Simulation summary

[DFT (PBE)] aluminum tantalate (#65): lattice constant a = 6.427 Å, lattice constant b = 6.573 Å, lattice constant c = 3.001 Å, density = 7.125 g/cm³, mean distance to the nearest neighbour = 1.958 Å, mean distance from Ta to its 6 nearest neighbours = 1.990 Å; vs observed: AlTaO4 (alumotantite, Pbcn): density 7.47 g/cm³
[DFT (PBEsol)] 24R-silicon carbide, B_C (site 5 of 8), 4.17% B doping: lattice constant a = 3.085 Å, lattice constant c = 60.76 Å, mean distance from the doped site to its 4 nearest neighbours = 1.946 Å, change in volume per atom = 0.924 %
[DFT (PBE)] N4Sc3Ti (#221), In_Ti, 1/4 substitution: lattice constant a = 4.467 Å, mean distance from the doped site to its 6 nearest neighbours = 2.341 Å, change in volume per atom = 2.117 %
[DFT (PBEsol)] ordered Cd0.75Zn0.25Se (#156), Al_Cd (site 1 of 3), 8.33% Al doping: lattice constant a = 4.208 Å, lattice constant c = 13.93 Å, mean distance from the doped site to its 4 nearest neighbours = 2.440 Å, change in volume per atom = -0.227 %
[DFT (r2SCAN)] ordered Hf0.75Zr0.25N (#12): lattice constant a = 10.63 Å, lattice constant b = 3.201 Å, lattice constant c = 5.556 Å, density = 12.18 g/cm³, mean distance to the nearest neighbour = 2.247 Å, β of the conventional cell = 100.1 °
[PBE+D3(BJ)] HfS8Ti2Zr (#10), As_S (next to 2 Hf and 1 Ti), 12.5% As doping: lattice constant a = 6.069 Å, lattice constant b = 3.456 Å, lattice constant c = 11.24 Å, mean distance from the doped site to its 3 nearest neighbours = 2.671 Å, change in volume per atom = -1.325 %
[DFT (PBEsol)] TaGaP (P-62m), As substituting for P (next to 3 Ga and 6 Ta), 11.1% As: lattice constant a = 6.953 Å, lattice constant c = 3.351 Å, mean distance from the doped site to its 9 nearest neighbours = 2.658 Å, change in volume per atom = 1.294 %
[DFT (PBEsol)] AlSe4V (#82), Mo_V, 1/5 substitution: lattice constant a = 5.480 Å, lattice constant c = 10.18 Å, mean distance from the doped site to its 4 nearest neighbours = 2.339 Å, change in volume per atom = 1.250 %
[DFT (PBEsol)] Ag2Li3Mg3 (#38), Au_Mg (site 1 of 2), 16.7% Au doping: lattice constant a = 4.579 Å, lattice constant b = 6.637 Å, lattice constant c = 9.111 Å, mean distance from the doped site to its 12 nearest neighbours = 2.899 Å, change in volume per atom = -3.961 %
[DFT (PBEsol)] AsIn3PSb (#44): lattice constant a = 4.350 Å, lattice constant b = 4.350 Å, lattice constant c = 18.59 Å
[DFT (r2SCAN)] MgO (Fm-3m), F substituting for O, 12.5% F: lattice constant a = 4.283 Å, mean distance from the doped site to its 6 nearest neighbours = 2.205 Å, change in volume per atom = 6.465 %
[PBE+D3(BJ)] ordered HfS1.5Te0.5 (#156): lattice constant a = 3.663 Å, lattice constant c = 12.20 Å
[DFT (PBEsol)] germanium (#164): lattice constant a = 4.007 Å, lattice constant c = 6.606 Å
[DFT (PBE)] AsGaIn2P2 (#8): lattice constant a = 18.14 Å, lattice constant b = 4.156 Å, lattice constant c = 8.329 Å, density = 4.740 g/cm³, mean distance to the nearest neighbour = 2.487 Å, β of the conventional cell = 103.2 °
[DFT (PBEsol)] HISe2Y2 (#25), Br_Se (10-fold site), 1/8 substitution: lattice constant a = 3.762 Å, lattice constant b = 3.882 Å, lattice constant c = 9.563 Å, mean distance from the doped site to its 10 nearest neighbours = 2.967 Å, change in volume per atom = 0.068 %
[DFT (r2SCAN)] MgZn3O4 (P3m1), Bi substituting for Mg, 1 in 4: lattice constant a = 3.303 Å, lattice constant c = 10.52 Å, mean distance from the doped site to its 4 nearest neighbours = 2.226 Å, change in volume per atom = 4.772 %
[DFT (PBEsol)] AlCoRu (#63): lattice constant a = 4.182 Å, lattice constant b = 8.506 Å, lattice constant c = 4.243 Å, density = 8.229 g/cm³, mean distance to the nearest neighbour = 2.454 Å, shortest distance between two atoms = 2.410 Å
[DFT (PBE)] B2 MnZn, Cd_Zn, 1/16 substitution: lattice constant a = 3.036 Å, mean distance from the doped site to its 8 nearest neighbours = 2.708 Å, change in volume per atom = 1.789 %
[DFT (PBEsol)] Mg2CdZnO4 (P4mm): lattice constant a = 3.105 Å, lattice constant c = 8.791 Å, density = 5.689 g/cm³, mean distance to the nearest neighbour = 2.096 Å, shortest distance between two atoms = 2.033 Å
[DFT (PBEsol)] AlN3ScY (#156): lattice constant a = 3.180 Å, lattice constant c = 7.705 Å
[DFT (r2SCAN)] ordered Sn0.25Si0.75 (#10), P_Si (next to 2 Si and 2 Sn), 4.17% P doping: lattice constant a = 5.679 Å, lattice constant b = 4.034 Å, lattice constant c = 8.096 Å, mean distance from the doped site to its 4 nearest neighbours = 2.475 Å, change in volume per atom = -0.506 %
[DFT (PBEsol)] CdHg2SeTe2 (#156): lattice constant a = 4.519 Å, lattice constant c = 11.06 Å
[DFT (PBEsol)] Sc2Sb2SeTe5 (Cm): lattice constant a = 14.54 Å, lattice constant b = 3.995 Å, lattice constant c = 9.301 Å
[DFT (PBE)] ZrTa2Si6 (C222): lattice constant a = 4.884 Å, lattice constant b = 8.397 Å, lattice constant c = 6.698 Å
[DFT (PBEsol)] InGa3O6 (R3): lattice constant a = 5.136 Å, lattice constant c = 13.70 Å, density = 6.686 g/cm³, mean distance to the nearest neighbour = 1.956 Å, mean distance from Ga to its 6 nearest neighbours = 2.016 Å
[DFT (PBE)] silver oxide (#134), N_O, -1.6% (001) epitaxial strain, dopant fraction 1/8: lattice constant a = 4.739 Å, lattice constant c = 4.891 Å, mean distance from the doped site to its 4 nearest neighbours = 2.015 Å, change in volume per atom = -1.086 %
[PBE+D3(BJ)] tetradymite-type Sb2SeTe2, Cl_Se, at a (0001) biaxial strain of -0.8% (ordered structure's axes), site fraction 1/7: lattice constant a = 4.153 Å, lattice constant c = 29.54 Å, mean distance from the doped site to its 6 nearest neighbours = 3.073 Å, change in volume per atom = -0.003 %
[DFT (PBE)] CdHgSTe (#25), +2% biaxial strain in the (001) plane, {001} in the parent tetragonal cell: lattice constant a = 4.550 Å, lattice constant b = 4.560 Å, lattice constant c = 6.109 Å
[DFT (PBE)] ordered Hf0.5Ti0.5Si2 (#38): lattice constant a = 3.617 Å, lattice constant b = 3.612 Å, lattice constant c = 14.13 Å
[DFT (PBEsol)] Hf3TiC2N2 (R3m), Zr substituting for Hf (site 1 of 3), 16.7% Zr: lattice constant a = 3.183 Å, lattice constant c = 31.00 Å, mean distance from the doped site to its 6 nearest neighbours = 2.282 Å, change in volume per atom = 0.520 %
[DFT (PBEsol)] pyrophanite (manganese titanate), Fe_Ti, 1/8 substitution: lattice constant a = 5.060 Å, lattice constant c = 14.02 Å, mean distance from the doped site to its 6 nearest neighbours = 2.074 Å, change in volume per atom = -1.148 %
[DFT (r2SCAN)] ordered Ge0.5Sn0.5O2 (#65): lattice constant a = 6.437 Å, lattice constant b = 6.551 Å, lattice constant c = 3.050 Å, density = 6.593 g/cm³, mean distance to the nearest neighbour = 1.924 Å, shortest distance between two atoms = 1.876 Å